Computed values

Q: What does r2SCAN+rVV10//rev-vdW-DF2 give for N<sub>2</sub>H<sub>4</sub>(ads) → NH<sub>2</sub>NH(ads) + H(ads) on MeCp-covered Rh(211) (1.7 MeCp/nm²) (1.78 nm² cell) (remark: the same calculation in rev-vdW-DF2 missed its lab check on clean surfaces' barriers; the layer has a lower arrangement that the search missed; the slab's lower magnetic state isn't used; the clean surface's cell may differ in width)?
A: The energy of the transition state less that on the clean surface, both relative to the gas is 0.23 eV.